DFT results

[PBE0] cesium dichlorobromide [R3̄m]: calculated band gap = 4.56 eV
[DFT-HSE06] Ta5V [Cmmm], +2.25% biaxial strain in the (010) plane: calculated band gap = 0.00 eV
[DFT-r2SCAN] Ba2Nb2O7 [C2/m], at 12 GPa (remark: without LO-TO splitting): top optical phonon = 859 cm⁻¹
[DFT-r2SCAN] Y₂InAl [Amm2]: electron-phonon coupling constant λ = 0.400, electrons' mean free path at 300 K = 3.884 nm
[DFT-PBEsol] Ca₂FeCo₃Si₂P₂ [C2], +2.4% biaxial strain in the (001) plane, other dimensions held: lowest optical phonon at the zone centre (negative if imaginary) = 160.6 cm⁻¹
[DFT-r2SCAN] Lu2O3 [Pnma]: density = 11.08 g/cm³, mean distance to the nearest neighbour = 2.215 Å, lattice constant a = 5.853 Å, lattice constant b = 3.228 Å, lattice constant c = 12.63 Å, mean distance from Lu to its 6 nearest neighbours = 2.284 Å [expt.: Lu2O3 (bcc, Ia-3): density = 9.42 g/cm³]
[DFT-PBEsol] ScTaGa [P4/nmm]: bulk modulus = 113 GPa
[DFT-r2SCAN] AcScSO₆ [P312]: calculated smallest direct gap = 3.098 eV
[DFT-r2SCAN] Cu₂In₂Se₃S [C2], at 4 GPa: lattice constant a = 12.64 Å, lattice constant b = 5.622 Å, lattice constant c = 5.630 Å, mean distance to the nearest neighbour = 2.349 Å, mean distance from the In site to its 4 nearest neighbours = 2.549 Å
[DFT-HSE06] Ag2VPO6 [C2/m], at 2 GPa: calculated smallest direct gap = 3.312 eV
[DFT-PBEsol] Mo₃Mn₃Ir₃SiGe₂ [Imm2] (remark: doubtful): volume = 13.5 Å³ per atom
[DFT-PBEsol] TiCr5 [C2/m], -1.6% biaxial strain in the (010) plane: density of states within about 0.2 eV of the Fermi level = 0.642 states/eV per atom, energy relative to the unstrained cell = 6.752 meV/atom, mean in-plane stress, positive in tension = -5.834 GPa